First-principles data

According to DFT (r2SCAN), tetragonal Ag3SiS4 (I-42m) has a phonon-limited resistivity at 300 K along the most conductive direction (r2SCAN) of 185.93 μΩ cm, a resistivity ratio of the least conductive to the most conductive direction at the r2SCAN level of 1.79, a phonon contribution to the resistivity at 77 K (Ziman formula, r2SCAN meta-GGA) of 43.34 μΩ cm, a temperature coefficient of the phonon-limited resistivity at 300 K in r2SCAN of 0.360 % per K, a Drude relaxation time at 300 K (r2SCAN) of 5.2 fs and a r2SCAN plasma frequency of 2.07 eV. At the DFT (r2SCAN) level, hexagonal LaAu2Al3 (P6/mmm) shows a phonon-limited resistivity at 300 K along the most conductive direction (r2SCAN) of 10.61 μΩ cm, a resistivity ratio of the least conductive to the most conductive direction at the r2SCAN level of 1.11, a phonon contribution to the resistivity at 77 K (Ziman formula, r2SCAN meta-GGA) of 1.98 μΩ cm, a temperature coefficient of the phonon-limited resistivity at 300 K in r2SCAN of 0.361 % per K, a Drude relaxation time at 300 K (r2SCAN) of 14.1 fs and a r2SCAN plasma frequency of 5.51 eV. At the DFT (r2SCAN) level, orthorhombic Ta3NbC4 (Cmmm) shows a phonon-limited resistivity at 300 K along the most conductive direction (r2SCAN) of 21.70 μΩ cm, a resistivity ratio of the least conductive to the most conductive direction at the r2SCAN level of 1.11, a phonon contribution to the resistivity at 77 K (Ziman formula, r2SCAN meta-GGA) of 3.45 μΩ cm, a temperature coefficient of the phonon-limited resistivity at 300 K in r2SCAN of 0.393 % per K, a Drude relaxation time at 300 K (r2SCAN) of 3.9 fs and a r2SCAN plasma frequency of 7.42 eV. According to DFT (r2SCAN), orthorhombic Sc6Ni2Al (Immm) has a phonon-limited resistivity at 300 K along the most conductive direction (r2SCAN) of 148.01 μΩ cm, a resistivity ratio of the least conductive to the most conductive direction at the r2SCAN level of 2.60, a ρph(77 K) from Ziman's resistivity formula of 39.74 μΩ cm, a temperature coefficient of the phonon-limited resistivity at 300 K in r2SCAN of 0.358 % per K, a Drude relaxation time at 300 K (r2SCAN) of 9.1 fs and a r2SCAN plasma frequency of 1.51 eV.